Simulation summary

- La₄AuGaO (Cmcm): r²SCAN nearest neighbours (La–O) 2.50 Å, nearest neighbours (La–Au) 2.84 Å, nearest neighbours (La–Ga) 2.98 Å
- CuAg₄Au₄ (I4/mmm): r²SCAN electrons per atom (filled shells, Cu 3d) 9.8, band centre from the Fermi level (filled shells, Cu 3d) -2.32 eV, electrons per atom (filled shells, Ag 4d) 9.9, band centre from the Fermi level (filled shells, Ag 4d) -4.75 eV, electrons per atom (filled shells, Au 5d) 9.8, band centre from the Fermi level (filled shells, Au 5d) -4.35 eV